At the revTPSS level, Ge3Si11 (R3m) (-1% uniaxial strain along [0001]) (remark: doubtful: the gap is so narrow that the bands may be inverted) shows a hole eff. mass (directional harmonic avg.) of 0.203 m₀.
At the r2SCAN meta-GGA level, monoclinic Al2YLuO6 (Pm) (remark: doubtful) shows a hole eff. mass (directional harmonic avg.) of 2.117 m₀.
According to DFT-LDA, triclinic SnSiGeO6 (P1) (+0.8% biaxial strain in the (010) plane) (remark: doubtful) has a hole eff. mass (directional harmonic avg.) of 3.717 m₀.
At the r2SCAN+rVV10 level, orthorhombic AlGaAsP (Pmm2) (-2.4% biaxial strain in the (010) plane) shows a hole eff. mass (directional harmonic avg.) of 0.256 m₀, an E_strain of 14.12 meV per atom and a mean in-plane stress (negative in compression) of -4.484 GPa.
According to DFT (PBE), tetragonal AgCd2CCl (P4/mmm) has a hole eff. mass (directional harmonic avg.) of 0.422 m₀, a polycrystalline shear modulus in the Voigt-Reuss-Hill approximation of 23.72 GPa, a VRH Young's modulus of 64.16 GPa, an elastic stiffness constant C11 of 101.4 GPa and an elastic stiffness constant C12 of 56.16 GPa.
At the DFT (PBEsol) level, a sheet of CdMnCl4 (remark: doubtful) shows a hole eff. mass (directional harmonic avg.) of 1.369 m₀.
At the r2SCAN meta-GGA level, monoclinic Y6ScInN8 (C2/m) (+3% uniaxial strain along [100]) shows a hole eff. mass (directional harmonic avg.) of 0.543 m₀, an E_strain of 11.95 meV per atom and a uniaxial tensile stress (negative in compression) of 9.361 GPa.
According to optB86b-vdW, BaMgSeTe (R3m) has a hole eff. mass (directional harmonic avg.) of 0.343 m₀.
According to r2SCAN meta-GGA, Y3BiO4Se2 (Amm2) has a hole eff. mass (directional harmonic avg.) of 0.648 m₀.
At the DFT (PBEsol) level, orthorhombic Mg3SSe2 (Imm2) (remark: doubtful) shows a hole eff. mass (directional harmonic avg.) of 1.051 m₀.
According to PW91, trigonal SnSi5C6 (P3m1) (at 4.5 GPa) has a hole eff. mass (directional harmonic avg.) of 0.623 m₀.
At the DFT (PBEsol) level, rhombohedral CdSnO3 (R32) (remark: doubtful) shows a hole eff. mass (directional harmonic avg.) of 1.585 m₀.